First-principles data

Within r²SCAN-D4//ωB97X-D3(BJ), the gas-phase dissociation SbCl3(thf) → SbCl3 + THF (thf: tetrahydrofuran) (remark: not checked against measurements) is found to have a bond dissociation energy at 0 K of 0.43 eV.
Si(OEt)4 adsorbed on bare hexagonal La2O3(0001) (non-dissociative adsorption, θ = 0.83 nm⁻²) was studied in ωB97M-V//r²SCAN+rVV10 (remark: not checked against measurements), where its adsorption energy (negative if bound) equals -2.59 eV.
Vanadium (V, which isn't a vacancy) on Sn's site in rutile SnO2 in P42/mnm (charge 0, spin 1/2, about D2h symmetry, nucleus: Sn with 6 O at 2.06 to 2.08 Å, 3.7 Å from the atom with the most spin, mean of 4 alike) was studied in HSE (remark: the isotropic part lacks core polarization), where its principal ¹¹⁹Sn hyperfine value (smallest in size) equals -77.2 MHz, its principal ¹¹⁹Sn hyperfine value (middle in size) equals -77.4 MHz and its principal ¹¹⁹Sn hyperfine value (largest in size) equals -86.2 MHz.
gaseous 2-C4F8 (name: (E)-octafluoro-2-butene) was studied in G0W0@ωB97X-D3(BJ)//ωB97X-D3(BJ), where its binding energy of occupied level 1 (counted from the highest, with levels of like energy grouped) equals 11.6 eV, its binding energy of occupied level 2 (counted from the highest, with levels of like energy grouped) equals 14.2 eV, its binding energy of occupied level 3 (counted from the highest, with levels of like energy grouped) equals 15.7 eV, its binding energy of occupied level 4 (counted from the highest, with levels of like energy grouped) equals 16.1 eV, its binding energy of occupied level 5 (counted from the highest, with levels of like energy grouped) equals 16.5 eV and its binding energy of occupied level 6 (counted from the highest, with levels of like energy grouped) equals 17.3 eV.
monoclinic (P21/c) Hf0.5Zr0.5O2 with Ga on 3.12% of the cation sites and F on 1.56% of the anion sites (stress-free, one quasi-random Zr16Hf15GaO63F cell) was studied in r²SCAN+rVV10 (remark: not checked against measurements), where its Hill bulk modulus equals 182 GPa and its Hill shear modulus equals 93 GPa.
The metal with the most spin at an O vacancy holding one H (charge 0; with one electron trapped on metals) in a-In-Ga-O (cation ratio In:Ga = 1:1) was studied in LAK on r²SCAN geometries (remark: not checked against measurements; a learned potential made the glass; the isotropic part lacks core polarization; such forms are almost never the stable ones; most sites may ionize in a larger cell), where its isotropic ⁶⁹Ga hyperfine coupling (mean over 5 sites where that is Ga) equals 2526 MHz, its isotropic ⁶⁹Ga hyperfine coupling (lowest of 5 sites where that is Ga) equals 1527 MHz, its isotropic ⁶⁹Ga hyperfine coupling (highest of 5 sites where that is Ga) equals 3784 MHz and its scatter (1σ) of the isotropic ⁶⁹Ga hyperfine coupling (over 5 sites where that is Ga) equals 891 MHz.
Within r²SCAN+rVV10//rev-vdW-DF2, the step HCOOH* → HCO* + OH* on the (10-15) surface of ruthenium precovered with 1.8 (EtCp) per nm² (in-plane cell area 1.69 nm²) (remark: the same calculation in rev-vdW-DF2 missed its lab check on clean surfaces' barriers) is found to have a reverse activation barrier from the separately adsorbed products of 1.43 eV.
Within HSE06 on r²SCAN+rVV10 geometries, zincblende ZnO with 8.33% of the anion sites occupied by S (unstrained Zn48O44S4 supercell) (remark: not checked against measurements) is found to have a highest filled level relative to the wurtzite phase's (aligned at the anions) of 0.19 eV and a lowest empty level relative to the wurtzite phase's (aligned at the anions) of -0.13 eV.
Within GGA-PBEsol, wurtzite GaN with Be on 8.33% of the cation sites and Zr on 8.33% of the cation sites (stress-free, one quasi-random Ga40Be4Zr4N48 cell, uniform polarization reversal through the layered hexagonal structure) (remark: not checked against measurements) is found to have a switching barrier of 345.5 meV per formula unit, an energy of the reversed state relative to the start, with the dopants left in place of -6.0 meV per formula unit and a spontaneous polarization (half the charge switched along c) of 129.4 μC/cm².
Mn-doped 4H-SiC (P6₃mc, 1.56% of Si sites substituted, 7.6×10²⁰ cm⁻³) (neutral dopant in a periodic supercell, quasi-cubic site with 4 C neighbors, undoped r2SCAN lattice parameters, 3m site symmetry, without SOC) was studied in TASK on r²SCAN geometries (remark: not checked against measurements; another form is close in energy, and other methods may prefer it), where its calculated mean energy of the lowest majority-spin Mn d level in the gap (above the valence band edge) equals 1.19 eV, its calculated bottom of the lowest majority-spin Mn d level in the gap (above the valence band edge) equals 1.00 eV, its calculated top of the lowest majority-spin Mn d level in the gap (above the valence band edge) equals 1.34 eV, its filling of the lowest majority-spin Mn d level in the gap equals 52 % and its share on Mn of the lowest majority-spin Mn d level in the gap equals 43 %.
An O atom (bonded to 2 In, 1 Ga and 1 Zn; to 1 In, 1 Ga and 2 Zn without the defect; 2.23 Å from the defect) at an O vacancy with one H 3.2 Å away (charge -1; as H on metal; the missing O was bonded to 1 In, 1 Ga and 2 Zn; the metals nearest to the vacant site are Ga at 1.5 Å, In at 1.9 Å, Zn at 2.2 Å, In at 3.0 Å and In at 3.6 Å) in non-crystalline In–Ga–Zn oxide with [In]:[Ga]:[Zn] = 2:1:2 was studied in HSE06 on r²SCAN geometries (remark: such values missed their lab check; a learned potential made the glass; metals trap two of the electrons, and in HSE06 such forms are almost never as stable as charge +1), where its quadrupole coupling C_Q of ¹⁷O equals 2.58 MHz.
The etch step *PH2 + *PH → *P + PH3(g) (PH3 forming from PH2 and a neighbouring PH; once the site has reacted with 3 HBr) on bare GaP(110) (1.25 nm² cell) was studied in RPBE//r²SCAN+rVV10 (remark: not checked against measurements; the initial surface may have a lower form; the product's form varies between like surfaces), where its reaction energy (to the separated products) equals 0.88 eV and its reaction energy (to the adsorbed products, before desorption) equals 0.99 eV.
Within transition-state theory on HSE06-D3(BJ)//r²SCAN+rVV10, the etch step (*N)3Si(NH2) + HF(g) → (*N)2SiF(NH2) + *NH (HF breaking the Si-N back bond) on amorphous Si3N4 functionalized with NH2 (4.3/nm²) and NH (4.3/nm²) (Si site, reactant r(Si-N) = 1.73, 1.73, 1.79, 1.79 Å, rupture of the 1.79 Å bond, A_cell = 1.16 nm²) (remark: r2SCAN+rVV10 missed its lab check on barriers; a higher saddle may lie on the way; its edge-sharing tetrahedra may be unusually reactive; one patch of a glass that a learned potential made; one site of one small amorphous model; the surface is metastable, as it has a lower form) is found to have a log10 of the rate constant of crossing the barrier in s⁻¹ (from the adsorbed state, 25 °C) of -5.6, a log10 of the rate constant of crossing the barrier in s⁻¹ (from the adsorbed state, 250 °C) of 1.9 and a log10 of the rate constant of crossing the barrier in s⁻¹ (from the adsorbed state, 600 °C) of 5.9.
The band of the Ga-O stretch of O bonded to Ga and Si (one mode per cell) at the reacting site before the step O-SiH2(NHtBu)* + H2O → O-SiH2(OH)* + tBuNH2 (earlier: SiH2(NHtBu)2 binds at O-H and loses NHtBu as tBuNH2) on amorphous InGaZnO4 with 6.9 OH per nm² (1.2 nm² cell) was studied in GGA-PBEsol (remark: not checked against measurements; one small patch, and a learned potential made the glass; rough, from few k-points), where its infrared intensity (per cell, summed over both in-plane directions) equals 53 km/mol.
Within r²SCAN+rVV10, a surface Hf atom (bonded to 4 O and 2 F, and to C of the adsorbate; 1.1 Å below the adsorbate-free surface's top heavy atom) beside intact adsorbed SiMe3(NHSiMe3) on fluorine-terminated m-HfO2(001) with a bridging F density of 7.6 nm⁻² (coverage 0.95 × 10¹⁴ cm⁻²) (remark: one of several forms of this termination; the surface is metastable, as it has a lower form) is found to have a shortest bond length Hf-O of 1.93 Å, a longest bond length Hf-O of 2.21 Å, a shortest bond length Hf-F of 2.10 Å, a longest bond length Hf-F of 2.15 Å and a bond length Hf-C (to the adsorbate) of 2.85 Å.
Within RPBE, interface diffusion of O along the Cu(111)‖3C-SiC(111) coincidence interface (Si-terminated 3C-SiC) (13:9 lattice match, 13.9° rotation, strains of -1.4% and -1.4% in SiC) (remark: the same calculation in r2SCAN missed its lab check; an idealized interface) is found to have a migration barrier of the interstitial O (along [-101]) of 1.84 eV and a migration barrier of the interstitial O (along [1-21]) of 1.84 eV.
An O atom (neighbours Ga at 1.82 Å (which has 4 O), Ga at 1.89 Å (5 O), Ga at 2.00 Å (5 O)) in a-Ga-Zn-O (cation ratio Ga:Zn = 2:1) (pristine, quenched model 8, 1 eV broadening, energies calibrated against the measured ZnO peak) was studied in LAK with a full core hole on r²SCAN geometries (remark: not checked against measurements; a learned potential made the glass), where its peak cross-section of the O K-edge absorption (1st of 3 peaks) equals 0.95 Mb, its peak cross-section of the O K-edge absorption (2nd of 3 peaks) equals 0.67 Mb and its peak cross-section of the O K-edge absorption (3rd of 3 peaks) equals 0.83 Mb.
Pca2₁ HfO2 with 6.25% Ca on cation sites, compensated by vacancies on 3.12% of O sites (biaxially strained (-2%) (001) film, single Hf30Ca2O62 SQS, coherent polarization reversal through the tetragonal structure) was studied in GGA-PBEsol (remark: not checked against measurements), where its switching barrier equals 55.3 meV per formula unit, its energy of the reversed state relative to the start, with the dopants left in place equals 46.2 meV per formula unit and its spontaneous polarization (half the charge switched along c) equals 47.8 μC/cm².
the second transition state in the aqueous cleavage of the Si-O bond of Si(CH3)2(OH)-OH (a cluster model of a low-k organosilicate) by water (3 further explicit waters, in pure water, associative path; at this point: H transfer) was studied in B3LYP-D4/C-PCM, where its Si-O distance (bond to the leaving group) equals 1.789 Å and its magnitude of the imaginary frequency equals 539 cm-1.
The etch step (*O)3SiF + HF(g) + NH3(g) → (*O)2SiF2 + *OH + NH3(g) (HF breaking the Si-O back bond, with NH3 as the proton's relay) on α-cristobalite SiO2(101) with 4.9 F per nm² (1.63 nm² cell) was studied in rev-vdW-DF2//r²SCAN+rVV10 (remark: r2SCAN+rVV10 missed its lab check on barriers; a higher saddle may lie on the way; the saddle covers only a later part of the step; the saddle covers only part of the step), where its reverse barrier (from the adsorbed products) equals 0.44 eV.
The etch step (*N)(*O)2SiF + H2O(g) → (*O)2SiF(OH) + *NH (H2O breaking the Si-N back bond) on amorphous Si2N2O with surface concentrations [NH2] = 1.7 nm⁻², [OH] = 3.4 nm⁻² and [NH] = 3.4 nm⁻² (initial Si coordination: F 1.59, O 1.62, O 1.62, N 1.70 Å, 1.70 Å bond broken, cell area 1.18 nm²) was studied in rev-vdW-DF2//r²SCAN+rVV10 (remark: not checked against measurements; one patch of a glass that a learned potential made; one site of one small amorphous model; the surface is metastable, as it has a lower form), where its adsorption energy before reaction (negative if bound) equals -0.80 eV.
A Ga atom (bonded to 4 O; 2.80 Å from the defect) at interstitial H (charge +1; as a hydroxyl; nearest metals Ga at 2.4 Å, Ga at 2.6 Å, Ga at 2.8 Å, In at 3.1 Å and Zn at 3.1 Å) in amorphous In-Ga-Zn oxide (In:Ga:Zn = 2:1:1) was studied in r²SCAN (remark: such values missed their lab check; a learned potential made the glass), where its quadrupole coupling C_Q of ⁷¹Ga equals 20.5 MHz and its field-gradient asymmetry η equals 0.14.
Within r²SCAN, the (La_Zr–H_i) defect complex in zirconium orthosilicate in I41/amd, no. 141 (most stable geometry for each charge state) (remark: the pair may not be bound; not checked against measurements) is found to have a transition level above valence band (0/-2) of 4.09 eV, a pressure coefficient of the transition level's height above the valence band (0/-2) of 5 meV/GPa and a pressure coefficient of the transition level's depth below the conduction band (0/-2) of 23 meV/GPa.
The recoil ejection of O from the surface of Pt(111), with a quarter layer of O in fcc hollows (2×2) (O recoil perpendicular to and away from the surface, outermost site, 3 O–Pt surface bonds, cell area 1.07 nm², 0 K) was studied in r²SCAN+rVV10 on r²SCAN geometries (remark: the same calculation in r2SCAN missed its lab check on differences between elements' cohesive energies), where its frozen-atom removal energy (to take neutral O far away with every atom frozen) equals 4.40 eV.
Within PBEsol with a finer k-mesh on r²SCAN+rVV10 geometries, a short-circuited Ni(001)/PbZr0.5Ti0.5O3(001)/Ni(001) capacitor with a tetragonal P4mm film (16 cation planes thick, ending in (Zr,Ti)O2 below and PbO above, ordered alloy, fcc Ni strained to fit the film, single domain, polarized away from the top interface) (remark: the same calculation in HSE06 missed its lab check; an interface reacted; carriers spilled into the film in r2SCAN+rVV10, so barriers and fields reflect a pinned band edge, not the interface) is found to have an electron barrier (interface that the polarization points away from) of 0.98 eV, an electron barrier (interface that the polarization points toward) of -0.15 eV, a hole barrier (interface that the polarization points away from) of 1.43 eV and a hole barrier (interface that the polarization points toward) of 2.56 eV.
Within LC-ωPBE-D3(BJ)/SMD//B3LYP-D4, Si nitride Si-N bond cleavage by HF2⁻ (Si(NHSiH3)(OH)2-NHSiH3 cluster, aqueous phase) (3 additional explicit water molecules, 1 M etchant, associative mechanism) (remark: this method missed its lab check) is found to have a Gibbs energy of the first intermediate relative to the separated reactants (adduct, 25 °C) of 34.4 kJ/mol, a Gibbs energy of the second transition state relative to the separated reactants (2 H transfers, 25 °C) of 59.0 kJ/mol, a Gibbs energy of the second intermediate relative to the separated reactants (adduct, 25 °C) of 8.6 kJ/mol and a Gibbs energy of the third intermediate relative to the separated reactants (adduct, 25 °C) of 8.5 kJ/mol.
the surface reaction SiH2I2_ad → SiH2I_ad + I_ad on Si-terminated Mo3Si(110) in the presence of 17.0 coadsorbed O per nm² (in-plane cell area 1.35 nm²) was studied in optB88-vdW//rev-vdW-DF2 (remark: the same calculation in rev-vdW-DF2 missed its lab check on clean surfaces' barriers; the layer has a lower arrangement that the search missed; the surface itself rearranges; counts from the reactant's rearranged layer; the top may be too high, as its layer is in a higher form than the reactant's; the search may have missed a lower arrangement of the layer; may include a further rebuilding of the surface; only an estimate, as no saddle converged; it binds differently on the clean surface), where its energy of the transition state less that on the clean surface, both relative to the gas equals 1.48 eV.
Within r²SCAN ΔSCF on HSE06 geometries, a Ga atom (bonded to 4 O at 1.81 to 1.89 Å; 2.2 Å from the defect's centre; 4.4 Å into the amorphous InGaZnO4 from the interface) at a Ga vacancy with added 2 H (charge -1; 2.4 Å into the amorphous InGaZnO4 from the interface) in a stack of amorphous SiO2 on amorphous InGaZnO4 (remark: atoms' shifts narrowly missed their lab check; one small model of the interface; includes a wider rearrangement of the stack; atoms move off their sites) is found to have a core-level Ga 2p binding-energy shift (relative to the mean line inside the amorphous InGaZnO4 without the defect) of -0.03 eV.
A recoiling Sb atom in Sb2Te3 (tetradymite structure, bonded to 6 Te, 140-atom cell at 0 K, at r2SCAN+rVV10's lattice, kicked about 3° off [000-1], 49° from pointing at a bonded neighbour, on a line that passes 2.3 Å from the Sb atom 4.0 Å ahead) was studied in r²SCAN molecular dynamics (remark: not checked against measurements; from the kinematics of one head-on collision with a free atom), where its minimum H ion energy to give the threshold recoil (for any lasting damage) equals 169 eV, its minimum He ion energy to give the threshold recoil (for any lasting damage) equals 44.7 eV, its minimum B ion energy to give the threshold recoil (for any lasting damage) equals 18.4 eV, its minimum F ion energy to give the threshold recoil (for any lasting damage) equals 11.8 eV, its minimum Ar ion energy to give the threshold recoil (for any lasting damage) equals 7.41 eV and its minimum As ion energy to give the threshold recoil (for any lasting damage) equals 5.84 eV.
Within rev-vdW-DF2, AlH(N(CH3)2)2 adsorbed on Al/Cu-terminated θ-CuAl2(101) is found to have a shortest bond from adsorbate Al to surface Cu of 2.42 Å, a shortest bond from adsorbate Al to surface Al of 2.85 Å, a shortest bond from adsorbate N to surface Al of 1.98 Å, a longest Al-N bond length within the adsorbate of 2.01 Å, a longest C-N bond length within the adsorbate of 1.49 Å and a Al-H bond length within the adsorbate of 1.60 Å.
gaseous CrO(OH)Cl2I was studied in ωB97M-V//ωB97X-D3(BJ) (remark: hybrids probably favor this open-shell state too much), where its ground-state spin multiplicity equals 3.
Within HSE, H_i close to the Ge(001)–Al2O3 boundary (0.2 Å into the Ge from interface 1, the upper (001) face of Ge against Al2O3, bonded to 1 O at charge +1, bonded to 1 Ge at charge -1) (remark: one site in one model; a metastable level; not converged with the cell's size; this method missed its lab check) is found to have a transition level above valence band of Ge (0/-1) of 0.05 eV, a transition level below conduction band of Ge (0/-1) of 0.62 eV, a transition level above valence band of amorphous Al2O3 (0/-1) of 2.33 eV and a transition level below conduction band of amorphous Al2O3 (0/-1) of 3.11 eV.